{"compound": "hydroxylated α-cristobalite SiO₂(101) (single silanols, 4.9 OH/nm²)", "system": "reaction O-Zr(NEtMe)3* → O-Zr(NEtMe)(NMeCHMe)* + HNEtMe (hydrogen transfer between ligands; following O-H* + Zr(NEtMe)4 → O-Zr(NEtMe)3* + HNEtMe; the grafted Zr is bonded to one O and one OH of the surface), simulation cell of area 1.63 nm²", "method": "r²SCAN+rVV10", "highest occupied level of the slab (before the step, relative to vacuum) [eV]": -4.76, "lowest unoccupied level of the slab (before the step, relative to vacuum) [eV]": -1.18, "change in the cell's outward dipole (at the transition state, from the surface before the step) [e Å]": -0.03}
{"compound": "hydroxylated α-Al₂O₃(0001) with 15.3 bridging OH per nm²", "system": "reaction O-H* + Ge(OEt)4 → O-Ge(OEt)3* + EtOH (first ligand exchange), simulation cell of area 1.37 nm²", "method": "r²SCAN+rVV10", "highest occupied level of the slab (before the step, relative to vacuum) [eV]": -5.56, "lowest unoccupied level of the slab (before the step, relative to vacuum) [eV]": -0.60, "highest occupied level of the slab (after the step, with any gaseous product gone, relative to vacuum) [eV]": -5.33, "lowest unoccupied level of the slab (after the step, with any gaseous product gone, relative to vacuum) [eV]": -0.56}
{"compound": "H-terminated Si(110) (one H per surface Si atom)", "system": "etch step (*Si)(*SiH)2SiI + I2(g) → (*Si)(*SiH)SiI2 + *SiHI (I2 breaking the Si-Si chain bond), in-plane cell area of 1.25 nm²", "method": "r²SCAN+rVV10", "remark": "its k-points omit Γ, so the gap may be too wide", "highest occupied level of the slab (before the step, relative to vacuum) [eV]": -5.46, "lowest unoccupied level of the slab (before the step, relative to vacuum) [eV]": -3.39}
{"compound": "H-covered Si(001)-2×1, strained by −3.0% in its plane", "system": "neutral In atom on Si's site, 2.22 nm² cell", "method": "r²SCAN+rVV10", "remark": "its k-points omit Γ, so the gap may be too wide", "highest occupied level of the slab (with In in the sixth atomic layer, relative to vacuum) [eV]": -4.70, "lowest unoccupied level of the slab (with In in the sixth atomic layer, relative to vacuum) [eV]": -4.59, "highest occupied level of the slab (with In in the ninth atomic layer, relative to vacuum) [eV]": -4.70, "lowest unoccupied level of the slab (with In in the ninth atomic layer, relative to vacuum) [eV]": -4.58}
{"compound": "β-Si₃N₄(0001) surface with 6.0 Si-H and 6.0 NH groups per nm²", "system": "etch step (*N)2(*NH)SiH + HF(g) + NH3(g) → (*N)(*NH)SiHF + *NH + NH3(g) (HF breaking the Si-N back bond (to *N), with NH3 as the proton's relay), in-plane cell area of 1.50 nm²", "method": "r²SCAN+rVV10", "highest occupied level of the slab (before the step, relative to vacuum) [eV]": -5.15, "lowest unoccupied level of the slab (before the step, relative to vacuum) [eV]": -0.63, "highest occupied level of the slab (after the step, with any gaseous product gone, relative to vacuum) [eV]": -5.21, "lowest unoccupied level of the slab (after the step, with any gaseous product gone, relative to vacuum) [eV]": -0.65}
{"compound": "Ge(100)-(2×1), with one Br on each dimer atom", "system": "etch step (*Ge)2(*GeBr)GeBr + H2O(g) → (*Ge)2GeBr(OH) + *GeHBr (H2O breaking the Ge-Ge dimer bond), 1.28 nm² cell", "method": "r²SCAN+rVV10", "remark": "its k-points omit Γ, so the gap may be too wide", "highest occupied level of the slab (before the step, relative to vacuum) [eV]": -6.04, "lowest unoccupied level of the slab (before the step, relative to vacuum) [eV]": -4.78}
{"compound": "GaP(001) in its 2×4 mixed-dimer structure, otherwise bare", "system": "reaction C2H5* + H* → C2H6(g) (recombinative desorption) at the two atoms of one dimer (Ga-C2H5 and P-H), simulation cell of area 2.36 nm²", "method": "r²SCAN+rVV10", "remark": "its k-points omit Γ, so the gap may be too wide; the surface rearranged as it relaxed", "highest occupied level of the slab (before the step, relative to vacuum) [eV]": -4.79, "lowest unoccupied level of the slab (before the step, relative to vacuum) [eV]": -3.33, "highest occupied level of the slab (after the step, with any gaseous product gone, relative to vacuum) [eV]": -4.89}
{"compound": "a-Ta₂O₅ surface with OH coverage of 4.7 nm⁻²", "system": "etch step HBr(g) → Br (held as an anion, near the surface but with no covalent bond to it) + H (on 1 O) (HBr splitting its H-Br bond, starting over Ta and O), in-plane cell area of 1.27 nm²", "method": "r²SCAN+rVV10", "remark": "one patch of a glass that a learned potential made; the surface is metastable, as it has a lower form", "highest occupied level of the slab (before the step, relative to vacuum) [eV]": -6.64, "lowest unoccupied level of the slab (before the step, relative to vacuum) [eV]": -2.91, "change in the cell's outward dipole (with the products adsorbed, from the surface before the step) [e Å]": -0.70}
{"compound": "hydroxylated m-HfO₂(1̄11) with 2.3 terminal and 2.3 bridging OH per nm²", "system": "reaction OH* + EtOH → OEt* + H2O (surface group's replacement), simulation cell of area 1.31 nm²", "method": "r²SCAN+rVV10", "highest occupied level of the slab (before the step, relative to vacuum) [eV]": -7.02, "lowest unoccupied level of the slab (before the step, relative to vacuum) [eV]": -2.18, "highest occupied level of the slab (after the step, with any gaseous product gone, relative to vacuum) [eV]": -6.26, "lowest unoccupied level of the slab (after the step, with any gaseous product gone, relative to vacuum) [eV]": -1.89}
{"compound": "Si(001)-2×1 with H termination", "system": "reaction GeH3(g) + H* → GeH4(g) (abstraction by a radical) at a surface Ge atom next to Ge, simulation cell of area 2.36 nm²", "method": "r²SCAN+rVV10", "remark": "its k-points omit Γ, so the gap may be too wide", "highest occupied level of the slab (before the step, relative to vacuum) [eV]": -5.38, "lowest unoccupied level of the slab (before the step, relative to vacuum) [eV]": -3.39, "highest occupied level of the slab (after the step, with any gaseous product gone, relative to vacuum) [eV]": -5.12, "lowest unoccupied level of the slab (after the step, with any gaseous product gone, relative to vacuum) [eV]": -4.11}
{"compound": "(101̄0) surface of AlN, otherwise clean", "system": "reaction B(C2H5)3(g) + NH2* → NH(B(C2H5)2)* + C2H6(g) (exchange with a surface group; the two bonds swap partners) at a surface Al atom, an adjacent N capped with H, A_cell = 1.23 nm²", "method": "r²SCAN+rVV10", "remark": "its k-points omit Γ, so the gap may be too wide", "highest occupied level of the slab (before the step, relative to vacuum) [eV]": -5.49, "lowest unoccupied level of the slab (before the step, relative to vacuum) [eV]": -2.35, "highest occupied level of the slab (after the step, with any gaseous product gone, relative to vacuum) [eV]": -5.49}